Calculated properties

[HSE06 hybrid DFT] SrInN, (100) film, about 10 Å thick (on the ordered crystal's own axes), with Tl for the outermost In: work function Φ = 3.1 eV
[GAM] ZrCuGa (space group Pnma), (010) surface, 8.3 Å film: work function Φ = 4.1 eV
[r2SCAN meta-GGA] NbCrSi (10-10) surface (space group #189), 5.7 Å film (remark: doubtful): work function Φ = 4.2 eV
[GGA-PBEsol] TbPt2In (10-10) surface (space group #194), 3.9 Å film: work function Φ = 3.7 eV
[TM] PdIn (001) surface (space group #198), 7.8 Å film: work function Φ = 4.4 eV
[GGA-PBEsol] Ba2MgAu6Al, (11-20) film, about 10 Å thick (on the ordered crystal's own axes), with Pt for the outermost Au: work function Φ = 3.7 eV
[HSE06 hybrid DFT] Y6In2C (111) surface (space group #225), 22.4 Å film: work function Φ = 3.7 eV
[GGA-PBEsol] Zr2CoNi (010) surface (space group #11), 4.0 Å film: work function Φ = 4.0 eV